When hexagonal CsKPdSi2 [P-6m2] is calculated with rev-vdW-DF2 (remark: without LO-TO splitting), the highest phonon wavenumber at q = 0 (without LO–TO splitting) is 634 cm^-1.
When AgCuTlInS4 [I-4] is calculated with WC, the theoretical energy band gap is 0.00 eV.
When tetragonal HfNiGe2 [P4/nmm] is calculated with PET-OMat-S (machine-learned potential), the lowest zone-center optical phonon frequency (negative if imaginary) is 84.87 cm^-1.
We ran DFT (r2SCAN) on cubic LiMoOsAl [F-43m] (-1.2% (001) biaxial strain) and found that its cell volume per atom is 13.6 Å^3/atom.
When rhombohedral Cu2HfBr6 [R-3] is calculated with DFT (PBEsol), the cell volume per atom is 26.3 Å^3/atom.
We ran HISS+SOC on TaNbAs4 [Cm] (remark: doubtful: so small a gap may close between the k-points) and found that its theoretical energy band gap is 0.02 eV.
When monoclinic KLi2LaAs2 [C2/m] is calculated with PET-MAD-S 1.6 (machine-learned potential), the cell volume per atom is 24.6 Å^3/atom.
We ran MS-PBEl on Sn2GePb5 [Cmm2] (+2% biaxial strain in the (001) plane) and found that its mean density of states in a window of roughly ±0.2 eV centred on EF is 0.227 states/eV per atom.